At the MACE-MPA-0 (machine-learned potential) level, Hg2Sn2S2TeSe (space group Pmm2, No. 25) shows a lowest optical phonon at the zone centre (negative if imaginary) of -67.04 cm⁻¹.

At the PET-OMat-S (machine-learned potential) level, TiTa2Al9 (space group Fmmm) shows a lowest optical phonon at the zone centre (negative if imaginary) of 82.09 cm⁻¹.

At the DFT-PBE level, Ti2CN (space group P4/mmm, No. 123) shows a lowest optical phonon at the zone centre (negative if imaginary) of 287.8 cm⁻¹.

According to MACE-MPA-0 (machine-learned potential), ThP2C (space group R-3m, No. 166) has a lowest optical phonon at the zone centre (negative if imaginary) of -314.9 cm⁻¹.

According to DFT (LDA), ZrSnS4 (space group P2/m, No. 10) has a lowest optical phonon at the zone centre (negative if imaginary) of 43.18 cm⁻¹.

According to MACE-MPA-0 (machine-learned potential), anti-Ruddlesden-Popper Sr4Sb2O has a lowest optical phonon at the zone centre (negative if imaginary) of 63.96 cm⁻¹.

According to DFT-PBEsol, anhydrite (CaSO4) (space group Cmcm, No. 63) ((100) biaxial strain, ε = -0.5%) has a lowest optical phonon at the zone centre (negative if imaginary) of 55.56 cm⁻¹, a mean electronic relative permittivity of 2.752 and a long-wavelength refractive index (mean over directions) of 1.659. In experiments on unstrained CaSO4 (anhydrite, Cmcm), the electronic permittivity is 2.5 (polycrystal, optical frequencies) and the refractive index is 1.569 (at 589 nm).

At the DFT-PBE level, InAlAsSb (space group Pmm2, No. 25) ((100) biaxial strain, ε = +1.5%) shows a lowest optical phonon at the zone centre (negative if imaginary) of 58.99 cm⁻¹.

According to DFT-PBE, GeSi7 (space group P-43m, No. 215) ((001) biaxial strain, ε = -2.25%) has a lowest optical phonon at the zone centre (negative if imaginary) of 113.1 cm⁻¹.

According to MACE-MPA-0 (machine-learned potential), NdCoAuSi3 (space group P-6m2) (remark: not the ground state) has a lowest optical phonon at the zone centre (negative if imaginary) of -83.37 cm⁻¹.

According to DFT (LDA), MnTe (space group P63/mmc, No. 194) (remark: doubtful) has a lowest optical phonon at the zone centre (negative if imaginary) of -76.74 cm⁻¹.

At the DFT (r2SCAN) level, cubic Cs3AlF6 (+2% strain along the [111] axis, no transverse cell relaxation) shows a lowest optical phonon at the zone centre (negative if imaginary) of -33.54 cm⁻¹, a mean electronic relative permittivity of 2.186, a long-wavelength refractive index (mean over directions) of 1.479 and a birefringence (extraordinary less ordinary index) of -0.002.

According to PET-OMat-S (machine-learned potential), Mo4N3 (space group I4/mmm) has a lowest optical phonon at the zone centre (negative if imaginary) of -219.1 cm⁻¹.

At the SevenNet-0 (machine-learned potential) level, Sr4RhTaO8 (space group C2/m, No. 12) shows a lowest optical phonon at the zone centre (negative if imaginary) of 61.72 cm⁻¹.

At the DFT-PBE level, TiNbRu2 (space group P4/mmm, No. 123) (ε_[110] = -2.25%, uniaxial) shows a lowest optical phonon at the zone centre (negative if imaginary) of 128.1 cm⁻¹.

According to DFT-PBE, Pb3SiSe (space group P3m1, No. 156) has a lowest optical phonon at the zone centre (negative if imaginary) of 15.26 cm⁻¹.

At the SevenNet-0 (machine-learned potential) level, Al2AsSb (space group R3m, No. 160) (ε_[11-20] = +1%, uniaxial) shows a lowest optical phonon at the zone centre (negative if imaginary) of 67.25 cm⁻¹.

At the DFT-PBE level, hexagonal perovskite CsMgCl3 ((0001) biaxial strain, ε = -4.5%) shows a lowest optical phonon at the zone centre (negative if imaginary) of 34.67 cm⁻¹.

According to PET-OMat-S (machine-learned potential), NiGa2O4 (space group I4/mmm) has a lowest optical phonon at the zone centre (negative if imaginary) of -289.3 cm⁻¹.

At the SevenNet-l3i5 (machine-learned potential) level, TaNb3As2N2 (space group Pmm2) (remark: doubtful: it relaxed to a cell whose proportions differ from the given one's by over 8%) shows a lowest optical phonon at the zone centre (negative if imaginary) of -52.18 cm⁻¹.

According to PBE+D3(BJ), Al4SeS3 (space group P3m1, No. 156) (with the lattice vectors of Ga4SeS3) has a lowest optical phonon at the zone centre (negative if imaginary) of 30.66 cm⁻¹, a mean electronic relative permittivity of 6.215, a long-wavelength refractive index (mean over directions) of 2.493 and a birefringence (extraordinary less ordinary index) of -0.286.

According to PET-OMat-S+D3(BJ) (machine-learned potential), Lu2S2Se (space group P-3m1, No. 164) has a lowest optical phonon at the zone centre (negative if imaginary) of -42.36 cm⁻¹.

According to MACE-MPA-0 (machine-learned potential), YbMn2SbBi (space group P3m1) has a lowest optical phonon at the zone centre (negative if imaginary) of 54.15 cm⁻¹.

According to PET-MAD-S 1.6 (machine-learned potential), PdAu2In3 (space group R3m) has a lowest optical phonon at the zone centre (negative if imaginary) of 29.63 cm⁻¹.

According to DFT-PBEsol, AgCuCl2 (space group R3m, No. 160) (P = 6 GPa) has a lowest optical phonon at the zone centre (negative if imaginary) of -30.30 cm⁻¹.

At the DFT-PBEsol level, RuS2 (space group Pnnm, No. 58) shows a lowest optical phonon at the zone centre (negative if imaginary) of 163.2 cm⁻¹.

According to PET-OMat-S (machine-learned potential), NiAgCu2 (space group R-3m, No. 166) has a lowest optical phonon at the zone centre (negative if imaginary) of 62.70 cm⁻¹.

At the DFT-PBE level, Al2PSb (space group R3m, No. 160) (P = 0.5 GPa) shows a lowest optical phonon at the zone centre (negative if imaginary) of 73.77 cm⁻¹.

According to PET-OMAD-S+D3(BJ) (machine-learned potential), Al2SeS (space group P-6m2, No. 187) ((0001) biaxial strain, ε = -0.75%) has a lowest optical phonon at the zone centre (negative if imaginary) of -89.87 cm⁻¹.

At the PET-MAD-S 1.6 (machine-learned potential) level, CdZnTe2 (space group P3m1, No. 156) shows a lowest optical phonon at the zone centre (negative if imaginary) of 32.43 cm⁻¹.

At the DFT-PBE level, cubic SrTiO3 (space group Pm-3m) shows a lowest optical phonon at the zone centre (negative if imaginary) of -134.8 cm⁻¹ and a mean electronic relative permittivity of 6.355. Experiment gives SrTiO3 (Pm-3m) an electronic permittivity of 6.2 (from n squared).

According to DFT-PBE, LaF3 (space group Pnma) (-0.5% uniaxial strain along [100]) has a lowest optical phonon at the zone centre (negative if imaginary) of 77.00 cm⁻¹.